formula & system & theory & remark & removal energy (at the easiest site found, with any ligands taken from the surface) [eV] \\
\hline
O-covered Au(111) at a coverage of 4.6 O atoms/nm², starting from the clean surface & removal of one surface atom as Au(g), cell area 0.87 nm² & rev-vdW-DF2//r2SCAN+rVV10 & not checked against measurements; a rebuilt layer, which a real surface needn't reach; an upper bound & 3.47 \\
(0001) surface of fluorinated α-Al$_{2}$O$_{3}$, 15.3 bridging fluorine atoms per nm², with a further 5.8 HF per nm² adsorbed & removal of one surface atom as AlF3(g), cell area 1.37 nm² & HSE06//r2SCAN+rVV10 & not checked against measurements; a rebuilt layer, which a real surface needn't reach; an upper bound & 3.55 \\
I-covered Ru(10$\bar{1}$0) at a coverage of 4.4 I atoms/nm², starting from the clean surface & removal of one surface atom as Ru(g), cell area 0.92 nm² & r2SCAN+rVV10 & not checked against measurements; an upper bound; r2SCAN+rVV10's magnetism here may be an artefact & 7.88 \\
H-covered GaN(10$\bar{1}$0) at a coverage of 4.1 H atoms/nm², starting from the clean surface & removal of one surface atom as NH3(g), cell area 0.99 nm² & HSE06//r2SCAN+rVV10 & not checked against measurements; an upper bound & 3.73 \\
germanium (110), monolayer hydrogen-terminated (one H per top Ge atom), after 4.4 H per nm² are replaced by bromine & removal of one surface atom as GeBr(g), cell area 1.36 nm² & HSE06//r2SCAN+rVV10 & not checked against measurements; an upper bound & 4.04 \\
α-quartz SiO$_{2}$(0001) with 9.7 F per nm², after replacing 2.8 O per nm² by 2 F each & removal of one surface atom as SiF4(g), cell area 1.44 nm² & HSE06//r2SCAN+rVV10 & not checked against measurements; an upper bound & 1.29 \\
rearranged surface-fluorinated rutile TiO$_{2}$(110) slab (terminal F_t and bridging F_br) with HF adsorbed at an areal density of 5.2 nm⁻² & removal of one surface atom as TiF4(g), cell area 1.15 nm² & rev-vdW-DF2//r2SCAN+rVV10 & not checked against measurements; a rebuilt layer, which a real surface needn't reach; an upper bound; sensitive to the slab's thickness & 0.97 \\
H-terminated diamond(100)-(2×1), one H per dimer atom, after adsorption of 2.0 HF per nm² & removal of one surface atom as CH2(g), cell area 1.01 nm² & HSE06//r2SCAN+rVV10 & not checked against measurements; a rebuilt layer, which a real surface needn't reach; an upper bound & 6.18 \\